Computed values

Within r2SCAN molecular dynamics, the recoil ejection of Cl from the surface of Si(111):Cl (1 Cl on each outermost Si) (outermost Cl atom held by 1 Cl-Si bond to the surface, recoil direction 50° from the outward normal with random open azimuth, 1.15 nm² cell, 0 K) (remark: not checked against measurements) is found to have an est. post-escape outward K.E. of Cl (recoil energy 6.139 eV) of 0.08 eV and an est. post-escape outward K.E. of Cl (recoil energy 9.229 eV) of 1.89 eV. Within r2SCAN molecular dynamics, the recoil ejection of Cl from the surface of surface formed when 3.1 Cl atoms per nm² are added to clean Ge(100) with p(2×2) dimer buckling (outward normal impulse on an outermost chlorine atom bound to 1 surface germanium atom, 1.28 nm² simulation cell at 0 K) (remark: not checked against measurements) is found to have an est. post-escape outward K.E. of Cl (recoil energy 4.041 eV) of 0.12 eV and an est. post-escape outward K.E. of Cl (recoil energy 5.304 eV) of 1.51 eV. Within r2SCAN molecular dynamics, the recoil ejection of Cl from the surface of initially bare Al(100), then modified (added Cl: 0.8 per nm²) (kick along the outward normal to the Cl atom, which has 2 Cl-Al bonds to the surface and is outermost, 1.27 nm² cell at 0 K) (remark: not checked against measurements; the fragment may still share charge with the slab where its flight was stopped) is found to have an est. post-escape outward K.E. of Cl (recoil energy 3.972 eV) of 0.12 eV.